Simulation summary

compound  space group  system  functional  remark  magnetic moment [μB per atom]
CoCu3  Pm-3m  two-up, two-down spin sequence  DFT-PBEsol  -  0.0
CaInVF6  P312  -1% uniaxial strain along [0001]  BLYP  -  0.2
V2Sn3Se10  P-3m1  at a pressure of 8 GPa  DFT (r2SCAN)  -  0.2
TiTaMn4  F-43m  -  LAK  doubtful  0.9
Ni5Si  Pmmn  ferromagnetically ordered  DFT-PBEsol  doubtful  0.0
Ru2CoPt4Al  P4/mmm  -  DFT (LDA)  not the ground state  0.3
MnPtNiGa  F-43m  at a pressure of 12 GPa  DFT (LDA)  -  1.0
Ru2Pt2PdMn2Ni  C2/m  -  DFT (r2SCAN)  doubtful  0.8
LiMgCoPb  F-43m  -  DFT (LDA)  doubtful  0.0
EuPtAl2  R-3m  -  hybrid DFT (HSE06)  -  1.9
Co3Sn4  R-3m  constrained to the Rh3Sn4 lattice  DFT-PBEsol  -  0.2
MnCo3Pd  Imm2  -3.6% biaxial strain in the (010) plane  v2-sregTM  -  1.2
BaCo2F6  P-31m  -  WC  -  0.7
KNp2Te6  Immm  -  vdW-DF2  doubtful: the k-mesh, or the interpolation on it, may be too coarse  0.7
MgMn7S4Se4  P3m1  -  DFT-PBEsol  not the ground state  2.2
Ruddlesden–Popper Sr3V2O7  I4/mmm  at 4.5 GPa  DFT (r2SCAN)  -  0.2